Computed values

Formula & Symmetry & System & Method & Resistivity times mean free path, ρλ (in the basal plane) [10⁻¹⁶ Ω m²] & Resistivity times mean free path, ρλ (along c) [10⁻¹⁶ Ω m²] \\
\hline
AuMgZn2 & I4/mmm, #139 & on the lattice of MgPdZn2 & DFT (PBEsol) & 9.020 & 8.599 \\